Calculated properties

Calculations on the initial uptake of RuO4 after the inhibitor hexanethiol (100 Pa; a layer with a one-molecule gap in each cell wherever it stays) on bare Cu(111) versus methylated amorphous SiO2 (a model of SiOCH), with 2.8 Si-CH3 and 1.4 OH per nm² (precursor at 10 Pa) with transition-state theory on r²SCAN+rVV10 (no better than guessing on published processes) (remark: this method missed its lab check on sticking probabilities; first steps on ideal surfaces, not a film's selectivity; one patch of a glass that a learned potential made; the slab may have a lower form; this approach missed its lab check on selectivity; uptake on Cu(111) is rough; uptake on SiOCH may be too low) yield a log10 of the uptake rate ratio of Cu(111) to SiOCH at 150 °C of 13.2 and a log10 of the uptake rate ratio of Cu(111) to SiOCH at 250 °C of 11.5.